Simulation summary

orthorhombic Ba4CaMg3 in Pmmm / r2SCAN / EPC constant λ: 0.41 / percentage of the electron-phonon coupling constant λ from the three lowest branches: 29 % / superconducting critical temperature T_c: 0.14 K / superconducting critical temperature T_c (anisotropic calculation): 0.14 K / McMillan superconducting critical temperature: 0.17 K / T_c^AD: 0.17 K
ThTc2 in P63/mmc / PBEsol with spin–orbit coupling / EPC constant λ: 0.66 / percentage of the electron-phonon coupling constant λ from the three lowest branches: 23 % / superconducting critical temperature T_c: 2.3 K / superconducting critical temperature T_c (anisotropic calculation): 2.3 K / McMillan superconducting critical temperature: 2.7 K / T_c^AD: 2.7 K [lab value: superconducting temperature 5.3 K (C-14)]
PrAl2Si2 in P-3m1 / r2SCAN / EPC constant λ: 0.30 / percentage of the electron-phonon coupling constant λ from the three lowest branches: 35 % / critical temperature for superconductivity with the 4f electrons treated as nonmagnetic: 0.00 K / superconducting critical temperature T_c in anisotropic theory with 4f magnetism ignored: 0.00 K / renormalized Sommerfeld coefficient γ_0(1 + λ_ep): 5.2 mJ/(K² mol of formula units) / Fermi-level density of states g(E_F) summed over spin: 0.34 per eV per atom
SmRhZn in Pnma / r2SCAN / EPC constant λ: 0.40 / percentage of the electron-phonon coupling constant λ from the three lowest branches: 19 % / critical temperature for superconductivity with the 4f electrons treated as nonmagnetic: 0.20 K / superconducting critical temperature T_c in anisotropic theory with 4f magnetism ignored: 0.21 K / McMillan T_c neglecting 4f magnetic moments: 0.23 K / Allen-Dynes superconducting critical temperature in the absence of 4f moments: 0.24 K
Hf4GaGe in I422 / r2SCAN / EPC constant λ: 0.34 / percentage of the electron-phonon coupling constant λ from the three lowest branches: 20 % / superconducting critical temperature T_c: 0.00 K / superconducting critical temperature T_c (anisotropic calculation): 0.00 K / renormalized Sommerfeld coefficient γ_0(1 + λ_ep): 12 mJ/(K² mol of formula units) / Fermi-level density of states g(E_F) summed over spin: 0.61 per eV per atom
kagome Fe3Sn2 / PBEsol / λ_ep (minority spin): 0.23 / λ_tr (minority spin): 0.25
hexagonal Hf6PtAl2 in P-62m / PBEsol with spin–orbit coupling / EPC constant λ: 0.98 / percentage of the electron-phonon coupling constant λ from the three lowest branches: 56 % / superconducting critical temperature T_c: 4.6 K / superconducting critical temperature T_c (anisotropic calculation): 5.6 K / McMillan superconducting critical temperature: 4.9 K / T_c^AD: 5.2 K
BiCu3Se4 in I-42m / r2SCAN / EPC constant λ: 0.40 / percentage of the electron-phonon coupling constant λ from the three lowest branches: 35 % / superconducting critical temperature T_c: 0.16 K / superconducting critical temperature T_c (anisotropic calculation): 0.22 K / McMillan superconducting critical temperature: 0.21 K / T_c^AD: 0.21 K
KHg2-type SrAl2 / r2SCAN / EPC constant λ: 0.14 / percentage of the electron-phonon coupling constant λ from the three lowest branches: 20 % / superconducting critical temperature T_c: 0.00 K / superconducting critical temperature T_c (anisotropic calculation): 0.00 K / renormalized Sommerfeld coefficient γ_0(1 + λ_ep): 1.3 mJ/(K² mol of formula units) / Fermi-level density of states g(E_F) summed over spin: 0.16 per eV per atom
orthorhombic SrPd2Ga5 in Immm / r2SCAN / EPC constant λ: 0.53 / percentage of the electron-phonon coupling constant λ from the three lowest branches: 39 % / superconducting critical temperature T_c: 0.94 K / superconducting critical temperature T_c (anisotropic calculation): 0.95 K / McMillan superconducting critical temperature: 1.1 K / T_c^AD: 1.1 K
Sc5Si3 in P63/mcm / r2SCAN / EPC constant λ: 0.28 / percentage of the electron-phonon coupling constant λ from the three lowest branches: 22 % / superconducting critical temperature T_c: 0.00 K / superconducting critical temperature T_c (anisotropic calculation): 0.00 K / renormalized Sommerfeld coefficient γ_0(1 + λ_ep): 15 mJ/(K² mol of formula units) / Fermi-level density of states g(E_F) summed over spin: 0.62 per eV per atom
cubic Pt3In7 in Im-3m / PBEsol with spin–orbit coupling / EPC constant λ: 0.25 / percentage of the electron-phonon coupling constant λ from the three lowest branches: 9 % / superconducting critical temperature T_c: 0.00 K / superconducting critical temperature T_c (anisotropic calculation): 0.00 K / renormalized Sommerfeld coefficient γ_0(1 + λ_ep): 6.8 mJ/(K² mol of formula units) / Fermi-level density of states g(E_F) summed over spin: 0.23 per eV per atom
hexagonal Ir2B3 in P63/mmc / PBEsol with spin–orbit coupling / EPC constant λ: 0.66 / percentage of the electron-phonon coupling constant λ from the three lowest branches: 49 % / superconducting critical temperature T_c: 3.0 K / superconducting critical temperature T_c (anisotropic calculation): 3.0 K / McMillan superconducting critical temperature: 3.4 K / T_c^AD: 3.5 K
hexagonal WCoP2 in P63/mmc / r2SCAN / EPC constant λ: 0.45 / percentage of the electron-phonon coupling constant λ from the three lowest branches: 32 % / superconducting critical temperature T_c: 0.96 K / superconducting critical temperature T_c (anisotropic calculation): 1.2 K / McMillan superconducting critical temperature: 1.1 K / T_c^AD: 1.1 K
orthorhombic NbW5 in Cmmm / r2SCAN / EPC constant λ: 0.20 / percentage of the electron-phonon coupling constant λ from the three lowest branches: 18 % / superconducting critical temperature T_c: 0.00 K / superconducting critical temperature T_c (anisotropic calculation): 0.00 K / renormalized Sommerfeld coefficient γ_0(1 + λ_ep): 6.2 mJ/(K² mol of formula units) / Fermi-level density of states g(E_F) summed over spin: 0.36 per eV per atom
rhombohedral WMo3 in R-3m / PBEsol with spin–orbit coupling / EPC constant λ: 0.38 / percentage of the electron-phonon coupling constant λ from the three lowest branches: 23 % / superconducting critical temperature T_c: 0.27 K / superconducting critical temperature T_c (anisotropic calculation): 0.37 K / McMillan superconducting critical temperature: 0.30 K / T_c^AD: 0.30 K
trigonal Y2HfN3 in P-3m1 / PBEsol with spin–orbit coupling / EPC constant λ: 0.36 / percentage of the electron-phonon coupling constant λ from the three lowest branches: 15 % / superconducting critical temperature T_c: 0.24 K / superconducting critical temperature T_c (anisotropic calculation): 0.26 K / McMillan superconducting critical temperature: 0.30 K / T_c^AD: 0.30 K
hexagonal YGa2 in P6/mmm / r2SCAN / EPC constant λ: 0.58 / percentage of the electron-phonon coupling constant λ from the three lowest branches: 66 % / superconducting critical temperature T_c: 1.6 K / superconducting critical temperature T_c (anisotropic calculation): 1.6 K / McMillan superconducting critical temperature: 1.7 K / T_c^AD: 1.8 K [lab value: superconducting temperature 1.68 K (C32)]
trigonal IrAuSn2 in P-3m1 / PBEsol with spin–orbit coupling / EPC constant λ: 0.47 / percentage of the electron-phonon coupling constant λ from the three lowest branches: 52 % / superconducting critical temperature T_c: 0.50 K / superconducting critical temperature T_c (anisotropic calculation): 0.54 K / McMillan superconducting critical temperature: 0.58 K / T_c^AD: 0.59 K
ScCu2Al in Fm-3m / r2SCAN / EPC constant λ: 0.30 / percentage of the electron-phonon coupling constant λ from the three lowest branches: 54 % / superconducting critical temperature T_c: 0.00 K / superconducting critical temperature T_c (anisotropic calculation): 0.00 K / renormalized Sommerfeld coefficient γ_0(1 + λ_ep): 4.5 mJ/(K² mol of formula units) / Fermi-level density of states g(E_F) summed over spin: 0.36 per eV per atom
orthorhombic TiW in Amm2 / PBEsol with spin–orbit coupling / EPC constant λ: 0.60 / percentage of the electron-phonon coupling constant λ from the three lowest branches: 16 % / superconducting critical temperature T_c: 3.3 K / superconducting critical temperature T_c (anisotropic calculation): 3.5 K / McMillan superconducting critical temperature: 3.7 K / T_c^AD: 3.8 K
Y2NiCu3Ga4 in P-4m2 / r2SCAN / EPC constant λ: 0.48 / percentage of the electron-phonon coupling constant λ from the three lowest branches: 31 % / superconducting critical temperature T_c: 0.65 K / superconducting critical temperature T_c (anisotropic calculation): 0.70 K / McMillan superconducting critical temperature: 0.77 K / T_c^AD: 0.79 K
Sc3MgO in Pm-3m / r2SCAN / EPC constant λ: 0.21 / percentage of the electron-phonon coupling constant λ from the three lowest branches: 11 % / superconducting critical temperature T_c: 0.00 K / superconducting critical temperature T_c (anisotropic calculation): 0.00 K / renormalized Sommerfeld coefficient γ_0(1 + λ_ep): 7.3 mJ/(K² mol of formula units) / Fermi-level density of states g(E_F) summed over spin: 0.51 per eV per atom
monoclinic Y4PSe2S in P2/m / r2SCAN / EPC constant λ: 0.34 / percentage of the electron-phonon coupling constant λ from the three lowest branches: 14 % / superconducting critical temperature T_c: 0.00 K / superconducting critical temperature T_c (anisotropic calculation): 0.00 K / renormalized Sommerfeld coefficient γ_0(1 + λ_ep): 8.6 mJ/(K² mol of formula units) / Fermi-level density of states g(E_F) summed over spin: 0.34 per eV per atom